DFT results

Hf4C3S [R-3m] / DFT (r2SCAN) / reflectivity (450 nm): 28 % / reflectivity (550 nm): 34 % / reflectivity (633 nm): 41 % / reflectivity (650 nm): 42 %